- ordered Ga₀.₅Al₀.₅Sb (space group P4̄m2, No. 115), temperature: 300, grain: 20: Boltzmann equation in r²SCAN mean lattice thermal conductivity at 300 K by the Boltzmann equation in r2SCAN 43.70 W/(m K), lattice thermal conductivity in its worst direction at 300 K by the Boltzmann equation in r2SCAN 40.58 W/(m K), ratio of the best direction's lattice thermal conductivity to the worst's at 300 K by the Boltzmann equation in r2SCAN 1.12, mean width of the phonons, as a share of their frequency, at 300 K by the Boltzmann equation in r2SCAN 0.41 %, share of the lattice thermal conductivity that is tunnelling between modes at 300 K by the Boltzmann equation in r2SCAN 0.07 %, mean lattice thermal conductivity in r2SCAN at 300 K in grains of 20 nm 4.04 W/(m K)
- ordered ZnSe₀.₇₅S₀.₂₅ (space group I4̄2m, No. 121), temperature: 300: Boltzmann equation in r²SCAN+rVV10 mean lattice thermal conductivity at 300 K by the Boltzmann equation in r2SCAN 17.09 W/(m K), lattice thermal conductivity in its worst direction at 300 K by the Boltzmann equation in r2SCAN 16.86 W/(m K), ratio of the best direction's lattice thermal conductivity to the worst's at 300 K by the Boltzmann equation in r2SCAN 1.04, mean width of the phonons, as a share of their frequency, at 300 K by the Boltzmann equation in r2SCAN 1.30 %, share of the lattice thermal conductivity that is tunnelling between modes at 300 K by the Boltzmann equation in r2SCAN 1.00 %
- TiHf₂O₆ (space group Pbcn, No. 60), temperature: 300, grain: 20: Boltzmann equation in r²SCAN mean lattice thermal conductivity at 300 K by the Boltzmann equation in r2SCAN 3.85 W/(m K), lattice thermal conductivity in its worst direction at 300 K by the Boltzmann equation in r2SCAN 2.63 W/(m K), ratio of the best direction's lattice thermal conductivity to the worst's at 300 K by the Boltzmann equation in r2SCAN 1.71, mean width of the phonons, as a share of their frequency, at 300 K by the Boltzmann equation in r2SCAN 2.15 %, share of the lattice thermal conductivity that is tunnelling between modes at 300 K by the Boltzmann equation in r2SCAN 15.79 %, mean lattice thermal conductivity in r2SCAN at 300 K in grains of 20 nm 2.18 W/(m K)
- Si₂Se (space group P2₁2₁2, No. 18), temperature: 300: Boltzmann equation in r²SCAN+rVV10 mean lattice thermal conductivity at 300 K by the Boltzmann equation in r2SCAN 12.11 W/(m K), lattice thermal conductivity in its worst direction at 300 K by the Boltzmann equation in r2SCAN 2.21 W/(m K), ratio of the lattice thermal conductivity in r2SCAN with dispersion forces at 300 K in the best direction to that in the worst 9.9, mean width of the phonons, as a share of their frequency, in r2SCAN with dispersion forces at 300 K 0.8 %, share of the lattice thermal conductivity that is tunnelling between modes at 300 K by the Boltzmann equation in r2SCAN 0.51 %
- AlBa₃O₅ (space group Pnma, No. 62), temperature: 300: Boltzmann equation in r²SCAN (remark: without scattering by spins) mean lattice thermal conductivity at 300 K by the Boltzmann equation in r2SCAN 1.70 W/(m K), lattice thermal conductivity in its worst direction at 300 K by the Boltzmann equation in r2SCAN 1.54 W/(m K), ratio of the best direction's lattice thermal conductivity to the worst's at 300 K by the Boltzmann equation in r2SCAN 1.22
- SnZnCuAgTe₄ (space group I4̄, No. 82), temperature: 300: Boltzmann equation in r²SCAN+rVV10 mean lattice thermal conductivity at 300 K by the Boltzmann equation in r2SCAN 3.42 W/(m K), lattice thermal conductivity in its worst direction at 300 K by the Boltzmann equation in r2SCAN 3.12 W/(m K), ratio of the best direction's lattice thermal conductivity to the worst's at 300 K by the Boltzmann equation in r2SCAN 1.15, mean width of the phonons, as a share of their frequency, in r2SCAN with dispersion forces at 300 K 2.3 %, share of the lattice thermal conductivity that is tunnelling between modes at 300 K by the Boltzmann equation in r2SCAN 2.32 %
- RhLa₂Br₂ (space group P3̄m1, No. 164), temperature: 300: Boltzmann equation in r²SCAN+D4 (remark: without scattering by electrons; metallic, and in good metals electrons carry most of the heat; the lattice part leaves out scattering by electrons, so may be too high) mean lattice thermal conductivity at 300 K by the Boltzmann equation in r2SCAN 1.34 W/(m K), lattice thermal conductivity in r2SCAN with dispersion forces at 300 K in the worst direction 0.413 W/(m K), ratio of the best direction's lattice thermal conductivity to the worst's at 300 K by the Boltzmann equation in r2SCAN 4.35
- Zn3BeS4 (space group I-42m), temperature: 300, grain: 20: Boltzmann equation in r²SCAN mean lattice thermal conductivity at 300 K by the Boltzmann equation in r2SCAN 18.91 W/(m K), lattice thermal conductivity in its worst direction at 300 K by the Boltzmann equation in r2SCAN 18.54 W/(m K), ratio of the best direction's lattice thermal conductivity to the worst's at 300 K by the Boltzmann equation in r2SCAN 1.06, mean width of the phonons, as a share of their frequency, at 300 K by the Boltzmann equation in r2SCAN 0.74 %, share of the lattice thermal conductivity that is tunnelling between modes at 300 K by the Boltzmann equation in r2SCAN 0.54 %, mean lattice thermal conductivity in r2SCAN at 300 K in grains of 20 nm 2.91 W/(m K)
- Al₂GaP₃ (space group P3m1, No. 156), temperature: 300: Boltzmann equation in r²SCAN+rVV10 mean lattice thermal conductivity at 300 K by the Boltzmann equation in r2SCAN 51.97 W/(m K), lattice thermal conductivity in r2SCAN with dispersion forces at 300 K in the worst direction 37.64 W/(m K), ratio of the lattice thermal conductivity in r2SCAN with dispersion forces at 300 K in the best direction to that in the worst 1.57, mean width of the phonons, as a share of their frequency, in r2SCAN with dispersion forces at 300 K 0.4 %, share of the lattice thermal conductivity that is tunnelling between modes at 300 K by the Boltzmann equation in r2SCAN 0.30 %
- Nb₂CaO₄ (space group Pbcm, No. 57), temperature: 300: Boltzmann equation in r²SCAN mean lattice thermal conductivity at 300 K by the Boltzmann equation in r2SCAN 16.86 W/(m K), lattice thermal conductivity in r2SCAN at 300 K in the worst direction 4.94 W/(m K), ratio of the best direction's lattice thermal conductivity to the worst's at 300 K by the Boltzmann equation in r2SCAN 4.79, mean width of the phonons, as a share of their frequency, at 300 K by the Boltzmann equation in r2SCAN 0.63 %, share of the lattice thermal conductivity that is tunnelling between modes at 300 K by the Boltzmann equation in r2SCAN 2.25 %